Simulation summary

With r2SCAN, we obtain for NbLaCa2O6 (R3, rhombohedral) (+2% biaxial strain in the (0001) plane, other dimensions held) a strain energy of 11.35 meV atom⁻¹ and an average in-plane stress (σ_xx + σ_yy)/2 (tensile > 0) of 6.004 GPa.

With PET-OMAD-S (machine-learned potential), we obtain for AlTlLi2Se4 (I-4, tetragonal) (-3% biaxial strain in the (001) plane, other dimensions held) a strain energy of 10.50 meV atom⁻¹ and an average in-plane stress (σ_xx + σ_yy)/2 (tensile > 0) of -2.436 GPa.

With PET-OMat-S (machine-learned potential), we obtain for NiTiSi4 (R-3m, rhombohedral) (-1.5% uniaxial strain along [11-20]) a strain energy of 1.304 meV atom⁻¹ and a σ (uniaxial, tension positive) of -1.946 GPa.

With r2SCAN+SOC, we obtain for Sc2SrO4 (Ama2, orthorhombic) (+0.5% biaxial strain in the (010) plane) a strain energy of 0.261 meV atom⁻¹ and an average in-plane stress (σ_xx + σ_yy)/2 (tensile > 0) of 0.493 GPa.

Calculations on ZrBa2Li2S5 (C2/m, monoclinic) (-0.5% biaxial strain in the (001) plane) with r2SCAN yield a strain energy of 0.382 meV atom⁻¹ and an average in-plane stress (σ_xx + σ_yy)/2 (tensile > 0) of -0.525 GPa.

With r2SCAN, we obtain for ZnCd3Te4 (Amm2, orthorhombic) (+3% uniaxial strain along [100], other dimensions held) a strain energy of 5.966 meV atom⁻¹ and a σ (uniaxial, tension positive) of 1.859 GPa.

Calculations on cubic BN (+1.5% shear strain between [110] and [001]) with LDA yield a strain energy of 1.916 meV atom⁻¹ and a shear stress σ_s of 7.118 GPa.

With r2SCAN+D4, we obtain for Ga2AlPAs2 (I-4m2, tetragonal) (+3% uniaxial strain along [100]) a strain energy of 7.653 meV atom⁻¹ and a σ (uniaxial, tension positive) of 3.675 GPa.

Calculations on ZrGeO4 (Cmmm, orthorhombic) (-0.75% biaxial strain in the (010) plane) with MACE-MPA-0 (machine-learned potential) yield a strain energy of 2.343 meV atom⁻¹ and an average in-plane stress (σ_xx + σ_yy)/2 (tensile > 0) of -4.416 GPa.

With GFN1-xTB (tight binding), we obtain for B4P2AsSb (P-4m2, tetragonal) (-4.5% uniaxial strain along [001], other dimensions held) a strain energy of 23.37 meV atom⁻¹ and a σ (uniaxial, tension positive) of -12.78 GPa.

Calculations on Au2RhSc (P4/mmm, tetragonal) (-3% uniaxial strain along [110]) with PET-MAD-S 1.6 (machine-learned potential) yield a strain energy of 5.526 meV atom⁻¹ and a σ (uniaxial, tension positive) of -4.002 GPa.

Calculations on Al2Ru (Fddd, orthorhombic) (+1% biaxial strain in the (100) plane) with r2SCAN yield a strain energy of 3.456 meV atom⁻¹ and an average in-plane stress (σ_xx + σ_yy)/2 (tensile > 0) of 3.953 GPa.

With r2SCAN, we obtain for Sn3Ge4C (P3m1, trigonal) (+1% uniaxial strain along [0001]) a strain energy of 1.121 meV atom⁻¹ and a σ (uniaxial, tension positive) of 1.499 GPa.

With rev-vdW-DF2, we obtain for SnC (P4_2/mnm, tetragonal) (+1% uniaxial strain along [001], other dimensions held) a strain energy of 1.304 meV atom⁻¹ and a σ (uniaxial, tension positive) of 2.561 GPa.

With mBEEF, we obtain for tetragonal PbTiO3 (P4mm) (+2% uniaxial strain along [100]) a strain energy of 2.102 meV atom⁻¹ and a σ (uniaxial, tension positive) of 2.534 GPa.

With r2SCAN, we obtain for Mo2ZrO8 (C2/c, monoclinic) (-2.25% uniaxial strain along [001]) a strain energy of 3.275 meV atom⁻¹ and a σ (uniaxial, tension positive) of -3.592 GPa.